{"formula": "single Mn adatom on a free monolayer of MoS2, with one top S in 16 missing", "case": "unreacted with the surface", "xc": "rev-vdW-DF2", "remark": "the same calculation in r2SCAN+rVV10 missed its lab check", "atomic binding energy to the surface, referenced to the atom in vacuum (positive if bound) [eV]": 3.38}
{"formula": "single W adatom on α-cristobalite SiO2(101) with 4.9 Si-H per nm²", "case": "unreacted with the surface", "xc": "GGA-PBEsol", "remark": "the same calculation in r2SCAN+rVV10 missed its lab check; rests on an intact structure that is metastable against reacting with the surface", "atomic binding energy to the surface, referenced to the atom in vacuum (positive if bound) [eV]": 0.50}
{"formula": "Zn/MgO(100) (single adatom, bare surface)", "case": "unreacted with the surface", "xc": "GGA-PBEsol", "remark": "the same calculation in r2SCAN+rVV10 missed its lab check", "atomic binding energy to the surface, referenced to the atom in vacuum (positive if bound) [eV]": 0.19}
{"formula": "isolated Sb adatom on H-covered Ru(0001) (1 ML H, fcc sites)", "case": "unreacted with the surface", "xc": "RPBE", "remark": "the same calculation in r2SCAN+rVV10 missed its lab check; includes the adatoms' reaction with the surface's H", "atomic binding energy to the surface, referenced to the atom in vacuum (positive if bound) [eV]": 2.60}